Simulation summary

At the rev-vdW-DF2 level, Pt(CH3)(CO) dissociation into Pt(CH3) and CO on the Si-terminated (011) surface of PtSi (lattice axes b < a < c) shows a platinum-carbon distance in the activated complex (bond being broken) of 2.88 Å, an imaginary frequency of the transition state (magnitude, rigid slab) of 79 cm^-1, a net Bader charge of the adsorbate at the transition state of -0.86 e and a zero-point energy contribution to the forward activation barrier of -0.04 eV. At the rev-vdW-DF2 level, the reaction Pt(MeCp)* + H* → Pt* + MeCpH* on Pt(111) (MeCpH: 1-methylcyclopentadiene) shows a platinum-carbon distance in the activated complex (bond being broken) of 2.23 Å, a d_TS(C-H), forming bond of 1.35 Å, an imaginary frequency of the transition state (magnitude, rigid slab) of 411 cm^-1, a net Bader charge of the adsorbate at the transition state of 0.18 e and a zero-point energy contribution to the forward activation barrier of 0.02 eV.